DFT results

compound & system & theory & remark & log10(k_f/s⁻¹) at 200 °C & log10(k_f/s⁻¹) at 300 °C & log10(k_f/s⁻¹) at 400 °C & log10 of the reactive sticking probability at 300 °C, assuming no blocking by the layer \\
\hline
reaction Rh(EtCp)(CO)2* → Rh(EtCp)(CO)* + CO* on Rh(111) precovered with 10.2 H per nm² & 1.57 nm² cell & harmonic transition-state theory on optB88-vdW//rev-vdW-DF2 & the same calculation in rev-vdW-DF2 missed its lab check on clean surfaces' barriers; may be too fast, as any rise to the separated fragments isn't counted & 13.0 & 13.0 & 13.0 & 0.0 \\